Calculated properties

near-interfacial Si-site C in the Al2O3/4H-SiC(0001) system, 0.6 Å into the 4H-SiC from interface 2, the C face, (000-1), of 4H-SiC against Al2O3, at a site bonded to 4 C, Fermi level at the VBM of 4H-SiC, against graphite and Si by r2SCAN (remark: one site in one model; includes a wider rearrangement of the stack; not converged with the cell's size; not checked against measurements) => formation energy (charge -2) 7.32 eV
CH2CH2OH on the (111) face of rhodium precovered by N,N′-dimethylacetamidinate at 2.5 per nm², 1.57 nm² cell, Me-amd: N,N'-dimethylacetamidinate by RPBE//rev-vdW-DF2 (remark: the same calculation in rev-vdW-DF2 missed its lab check on clean surfaces) => formation energy (against CH4(g), H2O(g) and H2(g)) 3.36 eV
Cu(dmap) adsorbed on Al/Cu-terminated θ-CuAl2(101), dmap: 1-dimethylamino-2-propoxide by rev-vdW-DF2 (remark: this method missed its lab check) => formation energy (against Cu(s), CH4(g), H2O(g), NH3(g) and H2(g)) 2.56 eV
Ir(CH3C(O)CHC(CH2)O)(acac)2 adsorbed on Ir(100), acac: acetylacetonate by RPBE//rev-vdW-DF2 (remark: the same calculation in rev-vdW-DF2 missed its lab check) => formation energy (against Ir(s), CH4(g), H2O(g) and H2(g)) 20.92 eV